Within HISS, the complex formed by Sn on the Hf site and an interstitial H atom in monoclinic hafnium oxide (P21/c) (M_tot = 1 μ_B at q = 0, M_tot = 0 μ_B at q = -1, metastable state at q = 0) (remark: one charge is never the lowest (negative U); it has rearranged away from the named sites; such values missed their lab check) is found to have a lattice relaxation energy in charge state 0, starting from the relaxed structure of charge state -1 of 1.82 eV and a lattice relaxation energy in charge state -1, starting from the relaxed structure of charge state 0 of 2.03 eV.